compound; symmetry; case; functional; mean NN distance [Å]; mean distance between the gallium site and the 4 closest atoms [Å]
Ga2AlAs3; P3m1; on the lattice of In2AlAs3; PBE; 2.609; 2.617